Calculated properties

- Pt2Ge in I4/mmm: r²SCAN+SOC average DOS within approximately ±0.4 eV of the Fermi level 0.279 states/eV per atom
- Pb2CdSnS4 in Pmm2, neutral Sn-on-Pb antisite (site 1 of 2), 32-atom host supercell: HSE06 hybrid DFT calculated energy gap between occupied and unoccupied states 0.046 eV